Calculated properties

| formula | space group | case | theory | WF [eV] |
|---|---|---|---|---|
| ZrNiAl | P-62m | (11-21) slab, terminated by NiAl over Zr | DFT (r2SCAN) | 4.4 |